compound  system  functional  remark  enthalpy of mixing from the two-dimensional end members WSe2 and WS2 of the same structure type [meV/atom]
W3Se4S2  two-dimensional (2D) nanosheet  PBE  doubtful: it includes the strain energy of another functional's geometry  -2.026
W3Se5S  two-dimensional (2D) nanosheet  PBEsol  doubtful: the cell and its end members may not have kept one structure  0.168